crystal	case	functional	remark	result
gas-phase dissociative electron attachment e⁻ + PhNHMe → Ph + NHMe⁻	parent molecule: N-methylaniline	CCSD(T)//ωB97X-D3(BJ)	not checked against measurements	0 K thermochemical threshold energy 3.83 eV
Ru(0001)/PtSi(010) junction between hcp Ru and MnP-type PtSi	stacking from bottom to top, 16:3 coincidence cell, strain ≤ 2.5%, close-packed rows rotated by 8° from one crystal to the next	RPBE	the same calculation in r2SCAN missed its lab check; an idealized interface; a lower structure may exist	Ru/PtSi work of adhesion, Ru lower and PtSi upper 2.83 J/m^2